Simulation summary

A (010)-oriented surface of ordered GeS$_{0.5}$Te$_{0.5}$ (P2$_1$/m) (4.0 Å thick) was studied in GGA-PBEsol, where its ionization potential equals 4.51 eV. Within HISS, a (11$\bar{2}$0)-oriented surface of CdZn$_2$S$_2$Te (P3m1) (6.1 Å thick) (remark: doubtful: it includes the strain energy of another functional's geometry) is found to have a surface energy of 0.37 J/m2.